DFT-r2SCAN run on Be on Ni's site in amorphous Ni50Ta50, mean over sites (remark: a learned potential made the glass) finished: on-site magnetic moment of Be = 0 μB, nearest-neighbor distance of Be = 2.23 Å
DFT-r2SCAN run on Be at an Ta site in a-TaC, mean over sites (remark: a learned potential made the glass) finished: on-site magnetic moment of Be = 0 μB, nearest-neighbor distance of Be = 1.77 Å